r2SCAN+rVV10 gives Li₂BeSiTe₄ (I4̄, no. 82) a density-of-states mass of conduction electrons of 0.61 m_0, an electron effective density of states (Nc) at 300 K of 1.2e+19 cm^-3, a spacing of the two lowest CBs of 0.95 eV, a hole effective mass of 0.53 m_0, a hole density-of-states effective mass of 0.49 m_0 and a valence-band effective DOS at 300 K of 8.6e+18 cm^-3. r2SCAN meta-GGA predicts that NbSb₃(PO₄)₆ (R3, no. 146) has a density-of-states mass of conduction electrons of 0.75 m_0, an electron effective density of states (Nc) at 300 K of 1.6e+19 cm^-3, a spacing of the two lowest CBs of 0.50 eV, a hole effective mass of 9.2 m_0, a hole density-of-states effective mass of 9.4 m_0 and a valence-band effective DOS at 300 K of 7.2e+20 cm^-3. r2SCAN+rVV10 predicts that C₁₂H₁₄N₄O₆ (P1̄, no. 2) has a density-of-states mass of conduction electrons of 5.0 m_0, an electron effective density of states (Nc) at 300 K of 2.8e+20 cm^-3, a spacing of the two lowest CBs of 0.15 eV, a hole effective mass of 5.2 m_0, a hole density-of-states effective mass of 8.1 m_0 and a valence-band effective DOS at 300 K of 5.8e+20 cm^-3. r2SCAN+rVV10 gives Rb₃P₂Br₉ (P3̄m1, no. 164) a density-of-states mass of conduction electrons of 0.62 m_0, an electron effective density of states (Nc) at 300 K of 1.2e+19 cm^-3, a spacing of the two lowest CBs of 0.62 eV, a hole effective mass of 0.87 m_0, a hole density-of-states effective mass of 2.0 m_0 and a valence-band effective DOS at 300 K of 7e+19 cm^-3. r2SCAN+rVV10 predicts that MnGa₂TeSe₃ (P1, no. 1) has a density-of-states mass of conduction electrons of 0.99 m_0, an electron effective density of states (Nc) at 300 K of 2.5e+19 cm^-3, a spacing of the two lowest conduction bands in the spin channel of the CBM of 0.04 eV, a hole effective mass of 1.3 m_0, a hole density-of-states effective mass of 2.2 m_0 and a valence-band effective DOS at 300 K of 8.4e+19 cm^-3. r2SCAN+rVV10 predicts that NaPuBr₆ (R3̄, no. 148) has a density-of-states mass of conduction electrons of 24 m_0, an electron effective density of states (Nc) at 300 K of 2.9e+21 cm^-3, a spacing of the two lowest conduction bands in the spin channel of the CBM of 0.03 eV, a hole effective mass of 6.0 m_0, a hole density-of-states effective mass of 5.7 m_0 and a valence-band effective DOS at 300 K of 3.5e+20 cm^-3. r2SCAN+rVV10 predicts that CdIn₂NpCl₈ (P2/m, no. 10) has a density-of-states mass of conduction electrons of 15 m_0, an electron effective density of states (Nc) at 300 K of 1.5e+21 cm^-3, a spacing of the two lowest conduction bands in the spin channel of the CBM of 0.00 eV, a hole effective mass of 2.2 m_0, a hole density-of-states effective mass of 2.8 m_0 and a valence-band effective DOS at 300 K of 1.1e+20 cm^-3. r2SCAN+rVV10 predicts that KZnPS₄ (P2₁/m, no. 11) has a density-of-states mass of conduction electrons of 1.9 m_0, an electron effective density of states (Nc) at 300 K of 6.7e+19 cm^-3, a spacing of the two lowest CBs of 0.41 eV, a hole effective mass of 1.5 m_0, a hole density-of-states effective mass of 2.1 m_0 and a valence-band effective DOS at 300 K of 7.7e+19 cm^-3. r2SCAN meta-GGA predicts that Li₄Ta₃NbO₁₂ (R3, no. 146) has a density-of-states mass of conduction electrons of 8.3 m_0, an electron effective density of states (Nc) at 300 K of 6e+20 cm^-3, a spacing of the two lowest CBs of 0.00 eV, a hole effective mass of 3.9 m_0, a hole density-of-states effective mass of 6.2 m_0 and a valence-band effective DOS at 300 K of 3.9e+20 cm^-3. r2SCAN meta-GGA predicts that TlPO₃ (P2₁/c, no. 14) has a density-of-states mass of conduction electrons of 0.95 m_0, an electron effective density of states (Nc) at 300 K of 2.3e+19 cm^-3, a spacing of the two lowest CBs of 0.42 eV, a hole effective mass of 4.0 m_0, a hole density-of-states effective mass of 5.1 m_0 and a valence-band effective DOS at 300 K of 2.9e+20 cm^-3. r2SCAN meta-GGA predicts that LaGdZn2As2O2 (P4mm) has a density-of-states mass of conduction electrons of 0.35 m_0, an electron effective density of states (Nc) at 300 K of 5.2e+18 cm^-3, a spacing of the two lowest conduction bands in the spin channel of the CBM of 0.33 eV, a hole effective mass of 0.42 m_0, a hole density-of-states effective mass of 1.8 m_0 and a valence-band effective DOS at 300 K of 5.9e+19 cm^-3. r2SCAN meta-GGA predicts that Cs₂YbF₅ (C2/m, no. 12) has a density-of-states mass of conduction electrons of 18 m_0, an electron effective density of states (Nc) at 300 K of 1.9e+21 cm^-3, a spacing of the two lowest conduction bands in the spin channel of the CBM of 0.00 eV, an energy separation to the opposite-spin conduction band minimum of 4.46 eV, a hole density-of-states effective mass of 24 m_0 and a valence-band effective DOS at 300 K of 2.9e+21 cm^-3.